Simulation summary

1. GeSnS<sub>3</sub>Te (space group P3m1, no. 156), under biaxial strain of -1% in the (0001) plane: HSE06+D3(BJ) mean atomic volume 21.4 Å³ per atom
2. CaS<sub>3</sub> (calcium trisulfide) (space group Aea2, no. 41): DFT-LDA mean atomic volume 20.4 Å³ per atom
3. La<sub>2</sub>LuScO<sub>6</sub> (space group P2<sub>1</sub>/c, no. 14): GGA-PBEsol mean atomic volume 13.7 Å³ per atom
4. Hf<sub>2</sub>WPt (space group Fm-3m, no. 225): MACE-MPA-0 (machine-learned potential) mean atomic volume 17.9 Å³ per atom